Computed values

Within DFT-r2SCAN, InP [F-43m, #216] (under a constant hydrostatic pressure of 4 GPa, in shear on (111) along [11-2], other stresses relaxed, stress and strain counted from the hydrostatic state) is found to have a separation of the indium–phosphorus neighbours most extended by the load when sheared to 38.5% strain of 2.570 Å and a separation of the indium–phosphorus neighbours most extended by the load when sheared to 42% strain of 2.578 Å.